1T-HfS2 (P-3m1) (at 300 K) was studied in r2SCAN+rVV10, where its frequency at 50% cumulative lattice thermal conductivity equals 45 cm^-1 and its frequency at 90% cumulative lattice thermal conductivity equals 119 cm^-1.